{"compound": "In5 Sn2(001) surface", "space_group": "C2/m, No. 12", "system": "14.7 Å film", "method": "DFT-r2SCAN", "work function Φ [eV]": 4.13}